DFT results

r²SCAN predicts that B1 yttrium monoarsenide has a formation enthalpy of -1.82 eV atom⁻¹. Measurements on YAs (Fm-3m) find a formation enthalpy of -77.4 kcal/mol (NaCl structure).
r²SCAN+U predicts that TiNi2Li2O5 in C2/m, No. 12 has a formation enthalpy of -2.20 eV atom⁻¹.
r²SCAN gives Li3Rb2CsSb2 in R-3m, No. 166 a ρ_calc of 3.16 g/cc, a formation energy with respect to competing phases of 27 meV per atom and a cohesive energy per atom of 2.13 eV atom⁻¹.
HSE06 gives BiLi2Na in Fm-3m, No. 225 a calculated direct gap E_g^dir of 1.13 eV.
DD-r²SCANH with spin-orbit coupling predicts that ZrAg2Br6 in P-31m, No. 162 has a calculated band gap of 3.30 eV.
r²SCAN predicts that Pb2K2S3 in P2/c, No. 13 has a calculated band gap of 1.64 eV.
r²SCAN predicts that Ba7Mg26P7 in P4/mmm has a formation enthalpy of -0.36 eV atom⁻¹.
HSE06 predicts that HfMgN2 in I4_1/amd, No. 141 has a calculated band gap of 1.80 eV.
r²SCAN+rVV10 predicts that Sn2BF6Br in P1, No. 1 has a ρ_calc of 4.09 g/cc and a cohesive energy per atom of 4.47 eV atom⁻¹.
r²SCAN predicts that BeSrO2 in Cmce, No. 64 has a magnetic moment per atom of 0.00 Bohr magnetons per atom.
optB86b-vdW predicts that TeSe5 in P2, No. 3 has a calculated band gap of 0.28 eV.
r²SCAN with spin-orbit coupling gives hexagonal trisodium bismuthide in P6_3/mmc, No. 194 a signed inversion gap at the r2SCAN level (positive if normal, negative if inverted) of -0.18 eV.